compound & case & method & remark & electronic energy of reaction [eV] & ΔG_rxn (200 °C, each gas at 1 bar) [eV] & ΔG_rxn (300 °C, each gas at 1 bar) [eV] & ΔG_rxn (400 °C, each gas at 1 bar) [eV] \\
\hline
reaction Ru(PhEt)(chd)(g) + 16 O3(g) → Ru(s) + C6H6(g) + 8 CO2(g) + 6 H2(g) + 16 O2(g) & PhEt: ethylbenzene, chd: 1,3-cyclohexadiene & optB88-vdW//rev-vdW-DF2 & this method missed its lab check, putting depositions too far uphill & -53.53 & -63.50 & -65.41 & -67.29 \\
the reaction MoO2Cl2(g) + 3 CH3CH(CH3)OH(g) → Mo(s) + 3 CH3C(CH3)O(g) + 2 HCl(g) + 2 H2O(g) & - & rev-vdW-DF2 & this method missed its lab check, putting depositions too far uphill & 2.71 & 0.10 & -0.37 & -0.84 \\
reaction Rh(CH2CHCH2)(CO)2(g) → Rh(s) + 3/2 C2H2(g) + 2 CO(g) + H2(g) & - & optB88-vdW//rev-vdW-DF2 & this method missed its lab check, putting depositions too far uphill & 4.47 & 1.76 & 1.28 & 0.80 \\
reaction Ir(EtCp)(cod)(g) + 67/4 O2(g) → Ir(s) + 15 CO2(g) + 7 H2(g) + 7/2 H2O(g) & cod: 1,5-cyclooctadiene & rev-vdW-DF2 & this method missed its lab check, putting depositions too far uphill & -66.89 & -72.28 & -73.22 & -74.19 \\